Simulation summary

Calculations on a neutral Cr vacancy defect (14-fold site) in Cr8Rh (I4/mmm, #139) (supercell of 27 atoms, under rhodium-rich conditions) with DFT-r2SCAN yield a defect formation energy of 2.78 eV.

Calculations on a (101) film of Sc3PdGa2 (about 9 Å thick ({310} on the underlying cubic axes)) with DFT-PBEsol yield a work function of 3.64 eV.

With DFT-PBEsol, we obtain for the (10-10) surface of Ag3AuSe2 (R32) (8.4 Å film) a mean distance to the nearest neighbour of 2.552 Å, a distance between the film's outermost nuclei of 7.101 Å and a shortest distance between two atoms of 2.442 Å.

Calculations on P substituting for S (site 1 of 4) in W3SnS4Se4 (Pm) (1 in 8) with HSE06+D3(BJ) yield a density of states within about 0.4 eV of the Fermi level of 0.227 states/eV per atom.

With DFT-HSE06, we obtain for FeGa2Se4 (I-42m, #121) a largest spin moment on one atom of 3.479 μB.

Calculations on an atomically thin sheet of NpO2F2 (R-3m, #166) (3-layer) with HSE06+D3(BJ) yield an ionization potential of 9.63 eV.

With SOGGA, we obtain for GdPd2Ga2Si (Cmmm, #65) a calculated band gap of 0.00 eV.

Calculations on Ti2Pd3(110) (Cmcm, #63) (13.3-Å-thick slab) with DFT-HSE06 yield a work function of 3.95 eV.